Simulation summary

Crystal & Space group & Functional & m*$_{e}$ along the lightest axis [m0] & Maximum directional electron effective mass [m0] & DOS effective mass of electrons m$_{de}$ [m0] & Energy of the next band above the CBM at the same k-point, relative to the CBM [eV] & Smallest vertical gap to the next band up among states near the conduction band edge [eV] & Energy separation between the CBM and the opposite-spin conduction band edge [eV] \\
\hline
Cu2CdGeTe3S & Cm & a calculation of effective masses (r2SCAN on HSE06's structure, without spin-orbit coupling) & 0.15 & 0.16 & 0.15 & 1.45 & 1.35 & 0.00 \\
rhombohedral CdInSbTe & R3m, no. 160 & r2SCAN+rVV10 & 0.04 & 0.06 & 0.04 & 0.93 & 0.86 & 0.00 \\